DFT results

We ran r²SCAN on a neutral Cu vacancy in Sc2Cu2Bi (P4/mbm) (30-atom cell, from the pure elements) and found that its defect formation enthalpy ΔH<sub>f</sub> is 0.60 eV.
We ran r²SCAN on the tetragonal MgY<sub>2</sub>Se<sub>3</sub>(0 0 1) surface (I4/mmm) (8.6 Å film) and found that its vacuum work function is 2.10 eV.
When a neutral Pt vacancy (V<sub>Pt</sub>) (4-fold site) in tetragonal Ca<sub>2</sub>Pt<sub>3</sub>PdAl<sub>4</sub> (P-4m2) (40-atom cell) is calculated with HSE06, the N(E) within ~0.4 eV of E<sub>F</sub> is 0.381 states/eV per atom.
We ran HSE06 on a neutral H interstitial in CrCo2Ga (P4/mmm) (32-atom cell, from the pure elements) (remark: doubtful: it includes the strain energy of another functional's geometry) and found that its defect formation enthalpy ΔH<sub>f</sub> is -0.25 eV.
When a sheet of HfZrSnSe6 (R3) (1 layer) is calculated with rVV10, the electron affinity (EA) is 5.84 eV.
When tetragonal Pb<sub>2</sub>CdS<sub>2</sub>Se (I4/mmm) is calculated with PET-OMat-S (machine-learned potential), the formation energy per atom is -0.52 eV atom⁻¹.
We ran r²SCAN on trigonal Cs<sub>2</sub>AgCoCl<sub>6</sub> (P-3m1) and found that its volume per atom is 28.7 Å³/atom.
We ran GGA-PBEsol on an I-for-S substitution (I<sub>S</sub>) (site 1 of 2) in trigonal Zn<sub>3</sub>S<sub>2</sub>Te (P3m1) (12.5% I) and found that its calculated largest E<sub>g</sub> near the Fermi energy is 0.257 eV and its calculated gap between the highest occupied and lowest unoccupied levels is 0.000 eV.
We ran r²SCAN+rVV10 on the orthorhombic zirconium pyrophosphate(0 0 1) surface (Pnnm) (8.2 Å film) and found that its E<sub>surf</sub> is 1.42 J/m².
When the tetragonal ScZrSi(1 0 0) surface (P4/nmm) (16.0 Å film) is calculated with GGA-PBEsol, the N(E) within ~0.2 eV of E<sub>F</sub> is 0.979 states/eV per atom.
When monoclinic WMoSTe<sub>3</sub> (P2<sub>1</sub>/m) is calculated with LDA, the directionally averaged hole effective mass (harmonic mean) is 2.116 m0.
We ran optB88-vdW on a (100) surface slab of Sc<sub>3</sub>SiN (about 9 Å thick (on the ordered crystal's own axes)) and found that its calculated band-gap energy is 0.00 eV.
We ran r²SCAN+rVV10 on a neutral Ag vacancy (V<sub>Ag</sub>) in tetragonal Pd<sub>5</sub>Ag<sub>4</sub> (I4/mmm) (27-atom cell, Ag-rich) and found that its defect formation enthalpy ΔH<sub>f</sub> is 1.55 eV.
We ran HISS on a Cd-for-In substitution (Cd<sub>In</sub>) (site 1 of 2) in hexagonal Ag<sub>2</sub>In (P-62m) (1 in 9) (remark: doubtful: the k-mesh, or the interpolation on it, may be too coarse) and found that its N(E) within ~0.4 eV of E<sub>F</sub> is 0.212 states/eV per atom.
We ran r²SCAN+SOC on the tetragonal YScAs(1 0 1) surface (P4/nmm) (10.8 Å film) and found that its E<sub>surf</sub> is 1.64 J/m².
We ran r²SCAN on a neutral La-on-In antisite (La<sub>In</sub>) in tetragonal LaY<sub>2</sub>InO (P4/mmm) (30-atom cell, from the pure elements) and found that its defect formation enthalpy ΔH<sub>f</sub> is 2.54 eV.
When a Ge-for-Si substitution (Ge<sub>Si</sub>) (next to 5 Si, 4 V and 1 W) in tetragonal VW<sub>2</sub>MoSi<sub>8</sub> (P4/mmm) (1 in 32) is calculated with r²SCAN, the ΔE<sub>sub</sub> is 0.65 eV.
When a neutral Ni-on-Ge antisite (Ni<sub>Ge</sub>) (site 2 of 3) in tetragonal Ca<sub>2</sub>Ni<sub>3</sub>GaGe<sub>4</sub> (P-4m2) (30-atom cell, from the pure elements) is calculated with r²SCAN, the defect formation enthalpy ΔH<sub>f</sub> is 0.83 eV.
When a 2D sheet of monoclinic ZrTeSe<sub>4</sub> (P2/m) (1 layer) is calculated with r²SCAN+D3(BJ), the IP is 5.85 eV.
When a Zr-for-Al substitution (Zr<sub>Al</sub>) in hexagonal barium aluminate (P6<sub>3</sub>22) (1 in 12) is calculated with LDA, the net spin magnetisation per cell is 0.926 μ_B and the maximum site-projected spin moment is 0.289 μ_B.
When a Fe-for-Ni substitution (Fe<sub>Ni</sub>) (next to 1 Co, 1 Ge, 7 Ni and 4 Si) in monoclinic CoNi<sub>7</sub>Si<sub>2</sub>Ge<sub>2</sub> (Pm) (1 in 14) is calculated with HSE06, the ΔE<sub>sub</sub> is 2.14 eV.
When N substituting for Se (6-fold site) in Ti3Se4 (P63/m) (6.25% N) is calculated with r²SCAN+SOC, the N(E) within ~0.4 eV of E<sub>F</sub> is 0.578 states/eV per atom.
We ran HSE06 on the (001) surface of Ca3Co4Ga2 (C2/m) (7.7 Å film) and found that its magnetization M is 0.72 μB/atom.
When Cr3Si-type V<sub>3</sub>Pt is calculated with GGA-PBEsol, the N(E) within ~0.4 eV of E<sub>F</sub> is 1.249 states/eV per atom.